First-principles data

At the B3LYP-D4/C-PCM level, the third intermediate in the aqueous cleavage of the Si-N bond of SiF3-N(SiH3)2 (a cluster model of silicon nitride) by H2O2 (keeping its O-O bond) (3 further explicit waters, etchant at 1 mol/L, associative path; at this point: adduct) shows a Si–N(leaving group) distance of 1.992 Å, a new-bond length d(Si–O) of 1.638 Å and a new bond–leaving group bond angle of 88 deg.
According to DD-PBE0 on r2SCAN geometries, an extra W atom in amorphous GeSe (charge +5, Fermi level at mid-gap, mean over cells' lowest sites) (remark: not checked against measurements; a learned potential made the glass) has an E_sol vs. isolated W atom of -4.76 eV.